Computed values

Crystal & Space group & Theory & Volume [Å³ per atom] \\
\hline
Mg2ScNbO6 & Fm-3m & HSE & 12 \\